{"compound": "OH-terminated α-cristobalite SiO₂(101) with 4.9 single Si-OH groups per nm²", "system": "band of the scissor of CH2 bonded to two C (one mode per cell) at the reacting site after the step O-H* + Ru(EtCp)(dmpd) → O-Ru(EtCp)* + Hdmpd (dmpd = 2,4-dimethylpentadienyl), 1.6 nm² supercell", "method": "r²SCAN+rVV10", "remark": "not checked against measurements; the product may have lower forms", "infrared intensity per cell for polarization perpendicular to the surface [km/mol]": 2.4}
{"compound": "(2×1) Si(001) with H termination everywhere else", "system": "band of the rock of NH2 bonded to Ge (one mode per cell) at the reacting site after the step NH3(g) → NH2* + H* (at the two atoms of one dimer (bare Ge and bare Ge)), 2.4 nm² supercell", "method": "DFT (PBEsol)", "remark": "not checked against measurements; the product may have lower forms; rough, from few k-points", "IR band intensity per simulation cell (sum over both field directions parallel to the surface) [km/mol]": 190}